Calculated properties

tetragonal Co2Rh [P4/nmm, no. 129]
functional: DFT (PBEsol)
bulk elastic modulus: 246 GPa

cubic AgPdSr2 [Fm-3m, no. 225]
functional: DFT (PBEsol)
bulk elastic modulus: 41 GPa

orthorhombic TiAgScSe4 [Imma, no. 74]
functional: PET-OMAD-S (machine-learned potential)
bulk elastic modulus: 67 GPa

Zr6GeSb2 [P-62m]
functional: DFT (PBEsol)
bulk elastic modulus: 126 GPa

monoclinic CdZnMg2S4 [Cm, no. 8]
functional: DFT (PBEsol)
bulk elastic modulus: 63 GPa

BaSr2CaS4 [Cmmm]
functional: DFT (PBEsol)
bulk elastic modulus: 53 GPa

trigonal Au2AgNi9C3 [P-3m1, no. 164]
functional: SevenNet-0 (machine-learned potential)
bulk elastic modulus: 185 GPa

cubic VHf [Pm-3m, no. 221]
functional: PET-OMat-S (machine-learned potential)
bulk elastic modulus: 103 GPa

triclinic ordered BaSb0.75As0.25 [P1, no. 1]
functional: PET-OMat-S (machine-learned potential)
bulk elastic modulus: 27 GPa

Mg6InAl [P4/mmm]
functional: HSE06 hybrid DFT
bulk elastic modulus: 43 GPa

monoclinic Ni5Cu2 [C2/m, no. 12]
functional: MACE-MPA-0 (machine-learned potential)
bulk elastic modulus: 175 GPa

orthorhombic ordered BaSe0.5Te0.5 [Pmmn, no. 59]
functional: PET-OMAD-S (machine-learned potential)
bulk elastic modulus: 34 GPa

orthorhombic Zn3Ni6V2Ta [Cmmm, no. 65]
functional: PET-OMat-S (machine-learned potential)
bulk elastic modulus: 175 GPa

Fr6H2BrF3 [Cm]
functional: PET-MAD-S 1.6 (machine-learned potential)
bulk elastic modulus: 16 GPa

hexagonal Al3MnY3Ge2 [P-62m, no. 189]
functional: MACE-MPA-0 (machine-learned potential)
bulk elastic modulus: 73 GPa

cubic AgBC4P4 [P-43m, no. 215]
functional: HSE06 hybrid DFT
bulk elastic modulus: 25 GPa